formula	symmetry	theory	result
AlPSeS3	P1	r2SCAN+SOC	spin-splitting energy ΔE (VB) 0.00 meV; linear spin-splitting coefficient for holes 0.07 eV Å; spin-orbit-induced spin splitting in the conduction band 0.00 meV
rhombohedral Rh2PtCu	R3m	r2SCAN meta-GGA	average QTAIM charge of Rh 0.00 e; average QTAIM charge of Pt -0.25 e; average QTAIM charge of Cu 0.25 e
tetragonal Mn7GeN2	P4/mmm	r2SCAN meta-GGA	ratio of absorption cross-section to particle volume for a small sphere suspended in water at wavelengths of 400 to 700 nm 17 μm²/μm³; ratio of absorption cross-section to particle volume for a small sphere suspended in water at wavelengths of 700 to 1350 nm 6.6 μm²/μm³
SbBO3	P-1	r2SCAN+rVV10	V_zz(Sb) -35.8 ×10²¹ V/m²; η_Q(Sb) 0.14; absolute value of eQV_zz/h at the antimony nucleus 470 MHz; highest Sb NQR frequency 140 MHz; V_zz(B) 2.68 ×10²¹ V/m²; η_Q(B) 0.19
tetragonal AgGaAl5	P4/mmm	r2SCAN meta-GGA	formation energy 0.1 eV atom⁻¹
orthorhombic Sr2BiGaO5	Cmc21	r2SCAN shifted to the HSE06 gap	refractive index n (λ → ∞) 2.07; optical permittivity ε_opt 4.28; n(589 nm) 2.14; long-wavelength birefringence 0.075; Δn at 589 nm 0.075; V_d 18
triclinic K4WO5	P-1	HSE06 hybrid DFT	calculated energy gap 4.9 eV
CoNi15Al4	P4/mmm	r2SCAN meta-GGA	net spin moment 0.4 μB/atom